DFT results

Ru-Co-Ni-Al compound RuCo<sub>2</sub>NiAl<sub>4</sub> [P4/mmm], Mn-on-Ru substitution, 1/4 substitution by SevenNet-0 (machine-learned potential) => substitution energy 0.77 eV
Hf-Zr-Bi compound HfZrBi [I4mm], (110) face, slab thickness = 7.9 Å by TM => density of states within about 0.2 eV of the Fermi level 1.209 states/eV per atom
ordered CoGa<sub>0.75</sub>Al<sub>0.25</sub> (110) [P4/mmm], slab thickness = 6.0 Å by r2SCAN => density of states within about 0.2 eV of the Fermi level 0.791 states/eV per atom
Mg-Sc-Cu compound Mg<sub>2</sub>ScCu [P4mm], Zn-on-Mg substitution (4-fold site), x_Zn = 5% by HSE06 => density of states within about 0.4 eV of the Fermi level 0.432 states/eV per atom
palladium zinc boride (Pd<sub>6</sub>Zn<sub>2</sub>B), (111)-oriented film, around 9 Å in thickness, indices relative to the ordered structure's axes, outermost Pd exchanged for Rh by v2-sregTM => calculated band gap 0.00 eV
HfWSi<sub>2</sub>C<sub>4</sub> [P3m1], Ga-on-Si substitution (site 1 of 2), 1/8 substitution by MS0 => density of states within about 0.4 eV of the Fermi level 0.315 states/eV per atom
barium strontium copper germanide (BaSrCuGe) [R3m], (11-20) face, slab thickness = 4.3 Å by PBEsol => calculated band gap 0.00 eV
Pt-Pd-Ni compound Pt<sub>3</sub>PdNi<sub>4</sub> [P4mm], (110) face, slab thickness = 7.6 Å by MACE-MPA-0 (machine-learned potential) => surface energy 1.98 J/m2
Ta2Se [P4/nmm], Ge substituting for Ta (13-fold site), 25% Ge by HSE06+D3(BJ) => density of states within about 0.4 eV of the Fermi level 0.396 states/eV per atom
barium niobium rhodium arsenide (BaNbRhAs<sub>2</sub>) [I-4m2] by OFR2 => density of states within about 0.2 eV of the Fermi level 0.812 states/eV per atom
V-Ru compound VRu<sub>3</sub> [P6<sub>3</sub>/mmc], (0001) face, slab thickness = 8.4 Å by mBEEF => density of states within about 0.2 eV of the Fermi level 0.927 states/eV per atom
FeSeS [P2<sub>1</sub>3], neutral interstitial H atom, 24-atom supercell, referenced to the pure elements by SevenNet-0 (machine-learned potential) => formation energy 2.01 eV
MgZn2O3 [P-3m1], neutral Mg vacancy, 48-atom cell, from the pure elements by PBEsol => formation energy 7.38 eV
CdInGaGeN<sub>4</sub> [I-4] by PBEsol => bulk modulus 160 GPa
gallium aluminum sulfide (GaAlS<sub>3</sub>) [Pnma], (010) face, slab thickness = 3.6 Å by HISS (remark: doubtful: it includes the strain energy of another functional's geometry) => surface energy 0.29 J/m2
breathing pyrochlore CuGaCr<sub>4</sub>S<sub>8</sub>, neutral Cu self-interstitial, 28-atom host supercell by PBEsol+DMFT (remark: not the ground state) => largest lasting moment of a d shell in the paramagnet 3.320 μB, largest instantaneous moment of a d shell 3.520 μB